{"formula": "niobium nickel arsenide Nb₄NiAs", "sg": "#124", "case": "neutral antisite arsenic on the nickel sublattice, 24-atom cell, chemical potentials of the pure elements", "xc": "r2SCAN", "formation energy [eV]": -1.3}
{"formula": "Ca2PdH4", "sg": "I4/mmm", "case": "neutral Cu interstitial, 35-atom cell, from the pure elements", "xc": "MACE-MPA-0 (machine-learned potential)", "formation energy [eV]": 0.9}
{"formula": "intermetallic TiNi₂CuAl₂", "sg": "#38", "case": "neutral antisite copper on the titanium sublattice, 24-atom cell, chemical potentials of the pure elements", "xc": "r2SCAN", "formation energy [eV]": 0.2}
{"formula": "magnesium cadmium mercury telluride Mg₂CdHg₄Te₇", "sg": "#160", "case": "neutral magnesium monovacancy (site 2 of 2), 42-atom cell, chemical potentials of the pure elements", "xc": "r2SCAN", "formation energy [eV]": 3.7}
{"formula": "scandium zirconium nitride ScZr₆N₈", "sg": "#225", "case": "neutral nitrogen monovacancy (6-fold site), 30-atom cell, chemical potentials of the pure elements", "xc": "HSE06", "remark": "doubtful: it includes the strain energy of another functional's geometry", "formation energy [eV]": 4.1}
{"formula": "LaRuNAs", "sg": "#129", "case": "neutral interstitial lanthanum, 32-atom cell, chemical potentials of the pure elements", "xc": "r²SCAN+D3(BJ)-ATM", "formation energy [eV]": 2.9}
{"formula": "Ga8PAs4Sb3", "sg": "Cm", "case": "neutral Sb-on-Ga antisite (site 5 of 8), 32-atom cell, from the pure elements", "xc": "PBEsol", "formation energy [eV]": 1.8}
{"formula": "r-boron nitride", "sg": "#160", "case": "neutral antisite boron on the nitrogen sublattice, boron-rich, 64 atoms/cell", "xc": "SevenNet-0 (machine-learned potential)", "remark": "doubtful: it includes the strain energy of another functional's geometry", "formation energy [eV]": 4.6}
{"formula": "In₂Al₃PAs₄", "sg": "#119", "case": "neutral aluminum monovacancy (next to 2 As and 2 P), 30-atom cell, chemical potentials of the pure elements", "xc": "HSE06", "remark": "doubtful: it includes the strain energy of another functional's geometry", "formation energy [eV]": 5.4}
{"formula": "Ba₃Cu₂Fe₂O₅Se₂", "sg": "#139", "case": "neutral selenium monovacancy, 28-atom cell, chemical potentials of the pure elements", "xc": "BEEF-vdW", "remark": "not the ground state; doubtful: it includes the strain energy of another functional's geometry", "formation energy [eV]": 2.2}
{"formula": "Zr7Te", "sg": "Fm-3m", "case": "neutral Te-on-Zr antisite (next to 12 Zr), 32-atom cell, Zr-rich", "xc": "HSE06", "remark": "doubtful: it includes the strain energy of another functional's geometry", "formation energy [eV]": -0.3}
{"formula": "In2GaAl3Sb6", "sg": "Pmm2", "case": "neutral Sb-on-Al antisite (site 1 of 2), 48-atom cell, from the pure elements", "xc": "HSE06", "formation energy [eV]": 2.0}
{"formula": "GeSiO₄", "sg": "#113", "case": "neutral germanium monovacancy, 24-atom cell, chemical potentials of the pure elements", "xc": "r2SCAN", "formation energy [eV]": 11.6}
{"formula": "intermetallic Nb₂W₃Mo₂", "sg": "#166", "case": "neutral niobium monovacancy, 28-atom cell, chemical potentials of the pure elements", "xc": "r²SCAN-L", "remark": "doubtful: it includes the strain energy of another functional's geometry", "formation energy [eV]": 3.7}
{"formula": "titanium molybdenum selenide TiMo₃Se₈", "sg": "#25", "case": "neutral antisite titanium on the molybdenum sublattice (site 3 of 3), 48-atom cell, chemical potentials of the pure elements", "xc": "LDA", "remark": "doubtful: it includes the strain energy of another functional's geometry", "formation energy [eV]": -0.7}
{"formula": "Rb2OsF6", "sg": "P-3m1", "case": "neutral Rb vacancy, 27-atom cell, from the pure elements", "xc": "r2SCAN", "remark": "doubtful: the cell's symmetry or starting geometry may have kept it from a lower structure", "formation energy [eV]": 3.2}
{"formula": "MnCr2TeO8", "sg": "Cmmm", "case": "neutral O vacancy (next to 1 Cr, 1 Mn and 1 Te), 24-atom cell, from the pure elements", "xc": "PBEsol", "remark": "not the ground state", "formation energy [eV]": 2.6}
{"formula": "Ge₇Si₉", "sg": "#8", "case": "neutral silicon monovacancy (site 4 of 9), germanium-rich, 48 atoms/cell", "xc": "LAK", "remark": "doubtful: it includes the strain energy of another functional's geometry", "formation energy [eV]": 4.3}
{"formula": "zirconium palladium sulfide Zr₂PdS₄", "sg": "#141", "case": "neutral antisite zirconium on the palladium sublattice, 28-atom cell, chemical potentials of the pure elements", "xc": "LDA", "remark": "doubtful: it includes the strain energy of another functional's geometry", "formation energy [eV]": -1.0}
{"formula": "indium gallium aluminum phosphide In₃GaAl₄P₈", "sg": "#156", "case": "neutral phosphorus monovacancy (site 8 of 8), 48-atom cell, chemical potentials of the pure elements", "xc": "r2SCAN", "formation energy [eV]": 4.6}
{"formula": "hafnium zirconium nitride Hf₂Zr₃N₅", "sg": "#139", "case": "neutral zirconium monovacancy (site 1 of 2), 50-atom cell, chemical potentials of the pure elements", "xc": "PET-OMAD-S (machine-learned potential)", "formation energy [eV]": 3.0}
{"formula": "Sr₃P₂ (tristrontium diphosphide)", "sg": "#164", "case": "neutral xenon at an interstitial site, phosphorus-rich, 30 atoms/cell", "xc": "r2SCAN", "remark": "doubtful: it relaxed to a cell whose proportions differ from the given one's by over 8%", "formation energy [eV]": 2.6}
{"formula": "H2MnAsO5", "sg": "C2/c", "case": "neutral H vacancy, 36-atom cell, from the pure elements", "xc": "HSE06", "remark": "not the ground state; doubtful: it includes the strain energy of another functional's geometry", "formation energy [eV]": 2.5}
{"formula": "intermetallic Fe₇Ni", "sg": "#139", "case": "neutral nickel monovacancy, iron-rich, 32 atoms/cell", "xc": "r²SCAN+rVV10", "formation energy [eV]": 2.2}